DFT results

[DD-PBE0 on HSE06 geometries] MgO [Fm-3m], N on O's site, charge +2, spin 1/2, about C2v symmetry, nucleus: Mg with 5 O at 2.01 to 2.11 Å and 1 N at 2.33 Å, 2.33 Å from the atom with the most spin, mean of 2 alike (remark: this charge is never the stable one): quadrupole coupling eQVzz/h of ²⁵Mg = 5.56 MHz, net spin on the atom (in its Voronoi cell) = 0.022 electrons